diffusion of the pair of substitutional Mo and a vacancy on Ti sites along the (011) twin boundary in C54 TiSi2, with a the shortest axis and c the longest by RPBE (remark: not checked against measurements) -> segregation energy from the same defect in bulk TiSi2 (negative if bound) -0.33 eV